DFT results

Within r2SCAN meta-GGA, tetragonal VCo$_3$Pt$_{12}$ (No. 123) is found to have a mean Bader charge (V) of 1.43 e, a mean Bader charge (Co) of 0.78 e and a mean Bader charge (Pt) of -0.31 e. Within r2SCAN+rVV10, triclinic Au$_2$InSbSe$_4$ (No. 1) is found to have a mean Bader charge (Au) of -0.04 e, a mean Bader charge (In) of 1.11 e, a mean Bader charge (Sb) of 0.99 e and a mean Bader charge (Se) of -0.51 e.